splitting of Al(OH)<sub>2</sub>(H<sub>2</sub>O)-NHAl(OH)<sub>2</sub>(H<sub>2</sub>O) (model cluster for AlN) at its Al–N bond by the HF<sub>2</sub>⁻ anion together with the NH<sub>4</sub>⁺ cation in aqueous medium, 3 further explicit waters, etchant at 1 mol/L, its parts already together, a path on which the metal first binds the new group by r²SCAN-D4/SMD//B3LYP-D4 (remark: this method missed its lab check; includes the metal's uptake of water; the metal may hold too few waters; forms with a further bridge, which can be much lower, were left out) → G<sub>rel</sub> of the product complex (25 °C, reference: infinitely separated reactants) -127.5 kJ mol⁻¹
aqueous cleavage of the Si-O bond of Si(OH)3-OGe(OH)3 (a cluster model of SiGe's oxide) by HF with HCl, 3 further explicit waters, etchant at 1 mol/L, its parts already together, associative path by ωB97M-V/C-PCM//B3LYP-D4 (remark: this method missed its lab check) → G<sub>rel</sub> of the product complex (25 °C, reference: infinitely separated reactants) -2.2 kJ mol⁻¹
water attack on cluster-modeled SiO<sub>2</sub> (Si(OH)F<sub>2</sub>-OSiH<sub>3</sub>) with Si-O bond rupture in aqueous solution, 6 further explicit waters, in pure water, associative path by PBE0-D3(BJ)/SMD//B3LYP-D4 (remark: this method missed its lab check) → G<sub>rel</sub> of the product complex (25 °C, reference: infinitely separated reactants) 8.6 kJ mol⁻¹
Hf–O bond cleavage in Hf(OH)<sub>3</sub>-OHf(OH)<sub>3</sub> (a cluster model of HfO<sub>2</sub>) by HF in aqueous solution, 1 further explicit water, etchant at 1 mol/L, a path on which the metal first binds the new group by LC-ωPBE-D3(BJ)/SMD//B3LYP-D4 (remark: this method missed its lab check; includes the metal's uptake of water; the metal may hold too few waters; forms with a further bridge, which can be much lower, were left out) → G<sub>rel</sub> of the product complex (25 °C, reference: infinitely separated reactants) -37.2 kJ mol⁻¹
HF<sub>2</sub>⁻-induced splitting of Sc(OH)<sub>2</sub>(H<sub>2</sub>O)-NHSc(OH)<sub>2</sub>(H<sub>2</sub>O) (ScN model cluster) at its Sc–N bond under aqueous conditions, 3 further explicit waters, etchant at 1 mol/L, a path on which the metal first binds the new group by ωB97M-V/SMD//B3LYP-D4 (remark: this method missed its lab check; includes the metal's uptake of water; the metal may hold too few waters; forms with a further bridge, which can be much lower, were left out) → G<sub>rel</sub> of the product complex (25 °C, reference: infinitely separated reactants) -203.3 kJ mol⁻¹
HF<sub>2</sub>⁻-induced splitting of Ti(OH)<sub>3</sub>-OTi(OH)<sub>3</sub> (TiO<sub>2</sub> model cluster) at its Ti–O bond under aqueous conditions, 2 further explicit waters, etchant at 1 mol/L, a path on which the metal first binds the new group by PBE0-D3(BJ)/SMD//B3LYP-D4 (remark: this method missed its lab check; includes the metal's uptake of water; the metal may hold too few waters; forms with a further bridge, which can be much lower, were left out) → G<sub>rel</sub> of the product complex (25 °C, reference: infinitely separated reactants) -10.7 kJ mol⁻¹
aqueous cleavage of the Si-Si bond of SiH(OSiH3)(SiH3)-SiH3 (a cluster model of silicon's native oxide) by HF2⁻ with NH4⁺, 3 further explicit waters, etchant at 1 mol/L, its parts already together, associative path by LC-ωPBE-D3(BJ)/SMD//B3LYP-D4 (remark: this method missed its lab check) → G<sub>rel</sub> of the product complex (25 °C, reference: infinitely separated reactants) -81.8 kJ mol⁻¹
aqueous cleavage of the Ge-Ge bond of Ge(OH)2-Ge on an edge of a ten-atom cage cut from germanium and capped with H, as on a (100) face (a cluster model of germanium) by HF2⁻, 3 further explicit waters, etchant at 1 mol/L, associative path by ωB97M-V/C-PCM//B3LYP-D4 (remark: this method missed its lab check) → G<sub>rel</sub> of the product complex (25 °C, reference: infinitely separated reactants) 25.1 kJ mol⁻¹
cleavage of the Si–N bond in the silicon nitride model cluster Si(NHSiH<sub>3</sub>)(OH)<sub>2</sub>-NHSiH<sub>3</sub> by aqueous HF<sub>2</sub>⁻ in the presence of NH<sub>4</sub>⁺, 3 further explicit waters, etchant at 1 mol/L, its parts already together, associative path by LC-ωPBE-D3(BJ)/SMD//B3LYP-D4 (remark: this method missed its lab check) → G<sub>rel</sub> of the product complex (25 °C, reference: infinitely separated reactants) -14.5 kJ mol⁻¹
Ga–O bond scission in Ga(OH)<sub>2</sub>(H<sub>2</sub>O)–OIn(OH)<sub>2</sub>(H<sub>2</sub>O) (cluster model of In-, Ga-, Zn- or Sn-based oxides like IGZO or ITO) by HCl in water, 3 further explicit waters, etchant at 1 mol/L, its parts already together, a path on which the metal first binds the new group by LC-ωPBE-D3(BJ)/SMD//B3LYP-D4 (remark: this method missed its lab check; includes the metal's uptake of water; the metal may hold too few waters; forms with a further bridge, which can be much lower, were left out) → G<sub>rel</sub> of the product complex (25 °C, reference: infinitely separated reactants) -73.1 kJ mol⁻¹
HF<sub>2</sub>⁻-induced splitting of Sn(OH)<sub>3</sub>-OSn(OH)<sub>3</sub> (SnO<sub>2</sub> model cluster) at its Sn–O bond under aqueous conditions, 3 further explicit waters, etchant at 1 mol/L, a path on which the metal first binds the new group by ωB97M-V/SMD//B3LYP-D4 (remark: this method missed its lab check; includes the metal's uptake of water; the metal may hold too few waters; forms with a further bridge, which can be much lower, were left out) → G<sub>rel</sub> of the product complex (25 °C, reference: infinitely separated reactants) -134.7 kJ mol⁻¹
aqueous cleavage of the Si-Si bond of Si(OH)3-SiH2PH2 (a cluster model of phosphorus-doped silicon) by HF, 3 further explicit waters, etchant at 1 mol/L, associative path by r²SCAN-D4/SMD//B3LYP-D4 (remark: this method missed its lab check) → G<sub>rel</sub> of the product complex (25 °C, reference: infinitely separated reactants) -104.7 kJ mol⁻¹
the aqueous cleavage of the Si-O bond of SiF3-OSiH3 (a cluster model of SiO2) by water (helped by H2SO4), 3 further explicit waters, etchant at 1 mol/L, its parts already together, associative path by PBE0-D3(BJ)/SMD//B3LYP-D4 (remark: this method missed its lab check) → G<sub>rel</sub> of the product complex (25 °C, reference: infinitely separated reactants) 31.7 kJ mol⁻¹
aqueous cleavage of the Si-O bond of SiF-O at a corner of the prism Si<sub>6</sub>O<sub>9</sub>, on the edge between its two triangles, whose other corners bear H (a cluster model of SiO<sub>2</sub>) by H<sub>3</sub>PO<sub>4</sub>, 3 further explicit waters, etchant at 1 mol/L, associative path by r²SCAN-D4/SMD//B3LYP-D4 (remark: this method missed its lab check) → G<sub>rel</sub> of the product complex (25 °C, reference: infinitely separated reactants) 16.1 kJ mol⁻¹
the aqueous cleavage of the Ta-O bond of TaO(OH)2-OTaO(OH)2 (a cluster model of Ta2O5) by F⁻, 4 further explicit waters, etchant at 1 mol/L, a path on which the metal first binds the new group by LC-ωPBE-D3(BJ)/SMD//B3LYP-D4 (remark: this method missed its lab check; includes the metal's uptake of water; the metal may hold too few waters; forms with a further bridge, which can be much lower, were left out) → G<sub>rel</sub> of the product complex (25 °C, reference: infinitely separated reactants) -102.0 kJ mol⁻¹
the aqueous cleavage of the Si-Ge bond of SiH2(GeH3)-GeH3 (a cluster model of SiGe) by F⁻, 4 further explicit waters, etchant at 1 mol/L, associative path by PBE0-D3(BJ)/SMD//B3LYP-D4 (remark: this method missed its lab check) → G<sub>rel</sub> of the product complex (25 °C, reference: infinitely separated reactants) 4.3 kJ mol⁻¹
joint HF–HCl attack on the Si-O bond of Si(OH)F<sub>2</sub>-OH in water, 3 further explicit waters, etchant at 1 mol/L, its parts already together, associative path by DLPNO-CCSD(T)/CBS//B3LYP-D4 plus ωB97M-V/SMD solvation (remark: this method missed its lab check) → G<sub>rel</sub> of the product complex (25 °C, reference: infinitely separated reactants) -5.5 kJ mol⁻¹
the aqueous cleavage of the Sn-O bond of Sn(OH)3-OSn(OH)3 (a cluster model of SnO2) by HF, 4 further explicit waters, etchant at 1 mol/L, a path on which the metal first binds the new group by ωB97M-V/SMD//B3LYP-D4 (remark: this method missed its lab check; includes the metal's uptake of water; the metal may hold too few waters; forms with a further bridge, which can be much lower, were left out) → G<sub>rel</sub> of the product complex (25 °C, reference: infinitely separated reactants) -110.7 kJ mol⁻¹
aqueous cleavage of the Si-O bond of Si-OH at a corner of the cube Si8O12, whose other corners bear H (a cluster model of SiO2) by HF2⁻, 3 further explicit waters, etchant at 1 mol/L, associative path by r²SCAN-D4/SMD//B3LYP-D4 (remark: this method missed its lab check) → G<sub>rel</sub> of the product complex (25 °C, reference: infinitely separated reactants) 33.6 kJ mol⁻¹
aqueous oxidation of the Si-H bond of Si(CH3)3-H (a cluster model of hydrogen-rich SiC or SiCO) by HO2⁻, 3 further explicit waters, etchant at 1 mol/L, multistep oxidation by ωB97M-V/SMD//B3LYP-D4 (remark: this method missed its lab check) → G<sub>rel</sub> of the product complex (25 °C, reference: infinitely separated reactants) -425.3 kJ mol⁻¹
aqueous cleavage of the Ge-O bond of Ge(GeH3)3-OH (a cluster model of germanium) by F⁻, 3 further explicit waters, etchant at 1 mol/L, associative path by LC-ωPBE-D3(BJ)/SMD//B3LYP-D4 (remark: this method missed its lab check) → G<sub>rel</sub> of the product complex (25 °C, reference: infinitely separated reactants) 83.1 kJ mol⁻¹
the aqueous cleavage of the Si-Si bond of SiH(SiH3)(OH)-SiH3 (a cluster model of silicon) by OH⁻ with N(CH3)4⁺, 3 further explicit waters, etchant at 1 mol/L, its parts already together, associative path by PBE0-D3(BJ)/SMD//B3LYP-D4 (remark: this method missed its lab check) → G<sub>rel</sub> of the product complex (25 °C, reference: infinitely separated reactants) -87.9 kJ mol⁻¹
the aqueous oxidation of the Si-Ge bond of Si(OH)3-GeH3 (a cluster model of SiGe) by H2O2 with F⁻, 3 further explicit waters, etchant at 1 mol/L, its parts already together, multistep oxidation by r²SCAN-D4/SMD//B3LYP-D4 (remark: this method missed its lab check) → G<sub>rel</sub> of the product complex (25 °C, reference: infinitely separated reactants) -469.7 kJ mol⁻¹
breaking of the Ga-O bond in a cluster model of Ga<sub>2</sub>O<sub>3</sub>, Ga(OH)F(H<sub>2</sub>O)-OGa(OH)<sub>2</sub>(H<sub>2</sub>O), by HF with H<sub>3</sub>O⁺ participation in the aqueous phase, 3 further explicit waters, etchant at 1 mol/L, its parts already together, a path on which the metal first binds the new group by LC-ωPBE-D3(BJ)/SMD//B3LYP-D4 (remark: this method missed its lab check; includes the metal's uptake of water; the metal may hold too few waters; forms with a further bridge, which can be much lower, were left out) → G<sub>rel</sub> of the product complex (25 °C, reference: infinitely separated reactants) -50.5 kJ mol⁻¹